Computed values

orthorhombic TiLi4O4 [Cmcm, #63], +1% uniaxial strain along [001], other dimensions held by PBE → strain-induced change in total energy 0.427 meV atom⁻¹, uniaxial stress σ (positive in tension) 1.484 GPa
orthorhombic NiFe5 [Cmmm, #65], -0.5% uniaxial strain along [100] by EAM (force field) → strain-induced change in total energy 0.113 meV atom⁻¹, uniaxial stress σ (positive in tension) -0.619 GPa